crystal	symmetry	method	result
Ho2Fe2O7	Fd-3m	r²SCAN+U	interband ε2 (3 eV) 4.4; interband ε2 (5 eV) 2.7
PdAgZn4	F-43m	DFT (r2SCAN)	interband ε2 (3 eV) 11; interband ε2 (5 eV) 6.4
Ti3AlN	Pm-3m	DFT (r2SCAN)	interband ε2 (0.5 eV) 61; interband ε2 (0.75 eV) 33; interband ε2 (1 eV) 25; interband ε2 (1.25 eV) 19; interband ε2 (1.5 eV) 15; interband ε2 (2 eV) 19
Ba3AgAu2	Cmmm	DFT (r2SCAN)	interband ε2 (0.5 eV) 10; interband ε2 (0.75 eV) 3.3; interband ε2 (1 eV) 3.6; interband ε2 (1.25 eV) 5.3; interband ε2 (1.5 eV) 6.8; interband ε2 (2 eV) 5.7
Y2ScAu6	C2/m	DFT (r2SCAN)	interband ε2 (0.5 eV) 72; interband ε2 (0.75 eV) 35; interband ε2 (1 eV) 29; interband ε2 (1.25 eV) 22; interband ε2 (1.5 eV) 18; interband ε2 (2 eV) 16
CdPdRh2O6	Cmmm	DFT (r2SCAN)	interband ε2 (3 eV) 8.0; interband ε2 (5 eV) 7.0
Y3Pd2Au	P4/mmm	DFT (r2SCAN)	interband ε2 (3 eV) 4.5; interband ε2 (5 eV) 9.8
Sr2Ni2Ga3	C2/m	DFT (r2SCAN)	interband ε2 (0.5 eV) 58; interband ε2 (0.75 eV) 31; interband ε2 (1 eV) 22; interband ε2 (1.25 eV) 19; interband ε2 (1.5 eV) 16; interband ε2 (2 eV) 15
HfPdSn	P6_3mc	DFT (r2SCAN)	interband ε2 (0.5 eV) 0.01; interband ε2 (0.75 eV) 4.2; interband ε2 (1 eV) 30; interband ε2 (1.25 eV) 19; interband ε2 (1.5 eV) 12; interband ε2 (2 eV) 22
La8Al2Si	C2/m	DFT (r2SCAN)	interband ε2 (3 eV) 12; interband ε2 (5 eV) 4.9
nickel monoboride	I4_1/amd	DFT (r2SCAN)	interband ε2 (3 eV) 10; interband ε2 (5 eV) 7.7
SrMgIn2Al	I-4m2	DFT (r2SCAN)	interband ε2 (0.5 eV) 12; interband ε2 (0.75 eV) 18; interband ε2 (1 eV) 20; interband ε2 (1.25 eV) 22; interband ε2 (1.5 eV) 25; interband ε2 (2 eV) 31
La3Pt2Ga4	C2/m	DFT (r2SCAN)	interband ε2 (0.5 eV) 43; interband ε2 (0.75 eV) 37; interband ε2 (1 eV) 39; interband ε2 (1.25 eV) 35; interband ε2 (1.5 eV) 29; interband ε2 (2 eV) 19
ScCoPtGa	F-43m	DFT (r2SCAN)	interband ε2 (0.5 eV) 44; interband ε2 (0.75 eV) 10; interband ε2 (1 eV) 8.1; interband ε2 (1.25 eV) 20; interband ε2 (1.5 eV) 25; interband ε2 (2 eV) 16
Ca2Ni2Ga	C2/c	DFT (r2SCAN)	interband ε2 (0.5 eV) 71; interband ε2 (0.75 eV) 47; interband ε2 (1 eV) 42; interband ε2 (1.25 eV) 29; interband ε2 (1.5 eV) 23; interband ε2 (2 eV) 16
Sr2Rh3Ge5	Ibam	DFT (r2SCAN)	interband ε2 (3 eV) 9.9; interband ε2 (5 eV) 8.4